r²SCAN gives ordered Si1.5Ge0.5C (space group P3m1) (remark: doubtful: it includes the strain energy of another functional's geometry) a heat of formation of 0.1 eV atom⁻¹. PET-MAD-S 1.6 (machine-learned potential) predicts that ScHfH4 (space group R-3m) has a heat of formation of -0.6 eV atom⁻¹. PET-OMat-S (machine-learned potential) predicts that WNb2Zr3N6 (space group Cmmm) has a heat of formation of -1.2 eV atom⁻¹. PBEsol predicts that TiCrLiO4 (space group Imma) has a heat of formation of -2.6 eV atom⁻¹.